When Ba2Cu(AsO4)2 [C2/m] is calculated with DFT-r2SCAN, the mean electron mass is 11.00 m_e. When RbInBr2 [P4/mmm] is calculated with r²SCAN+rVV10, the mean electron mass is 0.35 m_e. We ran r²SCAN+rVV10 on FrKS [P4/nmm] and found that its mean electron mass is 0.28 m_e. We ran DFT-r2SCAN on Na2Al(OH)4Cl [P4/nmm] and found that its mean electron mass is 0.47 m_e. We ran DFT-r2SCAN on Ca5NbN5 [Pbcm] and found that its mean electron mass is 0.45 m_e. When SrZn2As2 [Pnma] is calculated with DFT-r2SCAN, the mean electron mass is 0.29 m_e. When C8H20Ga2O2 [P-1] is calculated with r²SCAN+rVV10, the mean electron mass is 0.77 m_e. When BaGa4Sb2O12 [I4/m] is calculated with DFT-r2SCAN, the mean electron mass is 0.33 m_e.